TaAgZn6 in P4/mmm by PET-MAD-S 1.6 (machine-learned potential) → lowest optical phonon frequency at Γ (imaginary shown as negative) 81.30 cm-1
ordered MnPt5As0.5P0.5 in I4/mmm, spins ferromagnetic by hybrid DFT (HSE06) → V/N 15.4 Å³/atom